According to ωB97M-V/SMD//B3LYP-D4, the aqueous cleavage of the Si-N bond of SiCl(OH)2-NHSiH3 (a cluster model of nitride with leftover Cl) by H3PO4 (with 3 extra explicit water molecules and 1 M etchant, via an associative route) (remark: this method missed its lab check) has an electronic energy of the exit-channel complex relative to the separated-reactant asymptote of -102.2 kJ mol⁻¹.